First-principles data

According to hybrid DFT (HSE06), KCr3Se3 (P63/m) has a calculated smallest valence-to-conduction band separation at the same k-point of 1.65 eV.

According to hybrid DFT (HSE06), Zr3TiF15 (C2/c) has a calculated smallest valence-to-conduction band separation at the same k-point of 3.11 eV.

At the r²SCAN+U level, BeNiGe2O6 (C2/c) shows a calculated smallest valence-to-conduction band separation at the same k-point of 3.69 eV.

According to r²SCAN+rVV10, PbIn2NpCl8 (P2/m) has a calculated smallest valence-to-conduction band separation at the same k-point of 0.85 eV and a calculated E_gap with SO coupling of 0.80 eV.